Computed values

formula & space group & case & method & remark & net spin on all the Hf atoms [electrons] & net spin on all the La atoms [electrons] & net spin on all the O atoms [electrons] \\
\hline
HfO2 & Pca21 & La on Hf's site next to a vacancy of O, charge 0, spin 1/2, on the O site with 3 Hf at a mean 2.10 Å, about C1 symmetry & r2SCAN on HSE06 geometries & the electron may be partly the host's own & 0.47 & 0.21 & 0.32 \\